Computed values

compound  case  method  remark  result
gallium zinc oxide (amorphous, 5 Ga per 1 Zn)  Ga atom (bonded to 4 O; 3.86 Å from the defect) at an O vacancy with one H 4.0 Å away (charge +1; as H on metal; the missing O was bonded to 3 Ga; the metals nearest to the vacant site are Ga at 1.7 Å, Ga at 2.1 Å, Ga at 2.4 Å, Ga at 3.0 Å and Ga at 3.4 Å)  HSE06 on r2SCAN geometries  such values missed their lab check; a learned potential made the glass; includes a lasting rearrangement of the glass; the sign means little, as η is near 1  ⁷¹Ga QCC (C_Q) -19.6 MHz
Ni in the symmetric tilt Σ3(112)/[1-10] GB of fcc Al  replacing Al at the most compressed boundary site, coverage of one solute atom per 0.78 nm²  r2SCAN  this method missed its lab check; may depend on the cell's size  E_seg relative to a substitutional site in bulk Al (negative if bound) -0.41 eV
FSG dielectric (SiOF) with [F] = 7 at.% (Si36F8O68)  reaction Si-O + H2S → Si-SH + H-O of one molecule with one Si-O bond, single reaction site picked for a low TS: breaking bond 1.63 Å, first shell of attacked Si 4 O, first shell of leaving O 2 Si, angle at leaving atom 132°  PBE0-D3(BJ) on r2SCAN+rVV10 geometries  the glass is a bond-switching model  calculated electronic gap of the cell at k = 0 before the gas molecule enters 8.47 eV; calculated zone-centre energy gap of the cell before the neighbouring molecule reacts 6.07 eV; calculated band gap Eg of the simulation cell (Γ point, product) 6.68 eV
a-SiO2 with a low mass density  reaction Si-O + NH3 → Si-NH2 + H-O of one molecule with one Si-O bond, single reaction site picked for a low TS: breaking bond 1.63 Å, first shell of attacked Si 4 O, first shell of leaving O 2 Si, angle at leaving atom 125°  r2SCAN+rVV10  this method missed its lab check on reaction energies; the glass is a bond-switching model  energy of the product minus that of the free molecule plus the empty glass 0.20 eV
cleavage of the Sc–N bond by H3PO4 in water for the ScCl2(H2O)-NHSc(OH)2(H2O) cluster model of ScN  3 added explicit waters, c(etchant) = 1 mol/L, via initial addition of the new group to the metal  LC-ωPBE-D3(BJ)/SMD//B3LYP-D4  this method missed its lab check; rough, as its top isn't a saddle; the metal has fewer neighbors than in many solids, so may react far more easily than its film; the metal may hold too few waters; ωB97M-V's barriers on metals are below measured ones; forms with a further bridge, which can be much lower, were left out  free energy of activation ΔG_act (25 °C, max. rise from reactants or any prior minimum, even off-path) 78.3 kJ/mol; log10(k_Eyring/s⁻¹) per bond at 25 °C with 1 mol/L etchant -0.9
La-doped polar orthorhombic HfO2 (Pca2₁) with La on 6.25% of cation sites and charge-compensating vacancies on 1.56% of O sites  (001) epitaxial film, biaxial strain of 0%, alloy modelled by one Hf30La2O63 SQS, spatially uniform switching by oxygen transit through the metal planes, via Pbcm  r2SCAN  not checked against measurements  switching barrier Eb 166.9 meV per formula unit; energy difference between the reversed and initial states at fixed dopant positions 6.1 meV per formula unit; Psp (half the switching charge along c) 67.9 μC/cm2
aqueous-phase HF attack cleaving the Hf–N linkage of the Hf(OH)3-NH2 cluster representing an oxidized hafnium nitride surface  3 added explicit waters, c(etchant) = 1 mol/L, via initial addition of the new group to the metal  B3LYP-D4/C-PCM  this method missed its lab check; the metal has fewer neighbors than in many solids, so may react far more easily than its film; the metal may hold too few waters; ωB97M-V's barriers on metals are below measured ones  free-energy increase ΔG at 25 °C between the two states identified by ωB97M-V as setting the barrier 65.4 kJ/mol
interstitial H in amorphous In-Sn-Zn oxide (In:Sn:Zn = 3:1:2)  mean over samples  HSE06 (relaxed in HSE06)  a learned potential made the glass; not checked against measurements; the RPA puts such levels lower in energy  Ec − E(+1/-1) between the ground-state sites of the two charge states (q = -1: hydride only) -1.18 eV
atomic O on the Si-terminated PtSi(011) surface  axes b < a < c, 1.3 O atoms/nm², most stable site  rev-vdW-DF2  metastable, as a structure with a displaced host atom lies lower  largest atomic displacement in the host lattice 0.08 angstrom; host-lattice distortion energy E_dist 0.04 eV
first transition state in the aqueous cleavage of the Si-O bond of Si(OH)3-OGe(OH)3 (a cluster model of SiGe's oxide) by H3PO4 with H3O⁺  3 further explicit waters, etchant at 1 mol/L, its parts already together, associative path; at this point: Si-O forms  B3LYP-D4/C-PCM  -  silicon–oxygen separation along the bond to the leaving group 1.646 angstrom; modulus of the imaginary frequency ωi 99 cm^-1; forming Si–O bond distance 2.168 angstrom; ∠(incoming group···central atom–leaving group) 83 °
one additional S atom incorporated in an amorphous Ti42Si8N50 matrix  ensemble average over cells, no zero-point contribution  PBEsol on rescaled r2SCAN geometries  not checked against measurements; a cell of the glass isn't fully settled; the settled glass's own saddles weren't calculated, which makes the barrier unsure; for H in metallic glasses such barriers are mostly above the measured ones; a learned potential made the glass  overall activation barrier per atom for permeation from triplet S2 in the gas phase 0.70 eV
β-Si3N4(0001) (NH2: 6.0 nm⁻², NH: 6.0 nm⁻²)  band of the C-C stretch of C bonded to three C and Ru (mixed with the antisymmetric deformation of CH3 bonded to C; one mode per cell) at the reacting site after the step Ru(dmbd)(CO)3 → Ru(dmbd)(CO)2* + CO (dmbd = 2,3-dimethylbutadiene), computational cell 1.5 nm² in area  PBEsol  such values missed their lab check in r2SCAN+rVV10; the product may have lower forms  harmonic wavenumber 1480 cm^-1